Calculated properties

Compound & Symmetry & Case & Theory & Remark & Result \\
\hline
Ga6AlAs5Sb2 & I-4m2 & neutral As vacancy (site 3 of 3), 28-atom cell & HSE06 hybrid DFT & doubtful: a missing or small moment may come from starting with too little spin, or none & calculated energy separation between the highest filled and lowest empty states 0.000 eV; total magnetic moment per cell 0.000 μB; max. atomic spin moment m$_{s}$ 0.000 μB \\
X1-lanthanum monosilicate & - & Ca$_{La}$ (8-fold site), substituted fraction x = 1/8 & DD-RSH-CAM & - & calculated energy separation between the highest filled and lowest empty states 4.442 eV; total magnetic moment per cell 1 μB; max. atomic spin moment m$_{s}$ 0.903 μB \\
InAsS & #11 & Si$_{In}$, substituted fraction x = 1/8 & MS-PBEl & - & calculated energy separation between the highest filled and lowest empty states 0.000 eV \\
K3Nb2BiO9 & P-3m1 & S substituting for O (next to 2 Nb), 1 in 18 & DD-RSH-CAM & - & calculated energy separation between the highest filled and lowest empty states 1.300 eV \\
AgBGeO$_{4}$ & #82 & Be$_{B}$, substituted fraction x = 1/4 & DD-r²SCANH & - & calculated energy separation between the highest filled and lowest empty states 0.000 eV; total magnetic moment per cell 1 μB; max. atomic spin moment m$_{s}$ 0.140 μB \\
SrRuCoO$_{6}$ & #149 & neutral H$_{i}$, 27-atom supercell & r2SCAN meta-GGA & - & calculated energy separation between the highest filled and lowest empty states 0.000 eV \\
Li2AgTlCl6 & R3 & - & DD-PBE0 & - & calculated energy separation between the highest filled and lowest empty states 3.452 eV \\
chalcopyrite cadmium tin diphosphide & - & Ni$_{Cd}$, doped with 25% nickel & DFT (PBEsol) & - & calculated energy separation between the highest filled and lowest empty states 0.000 eV \\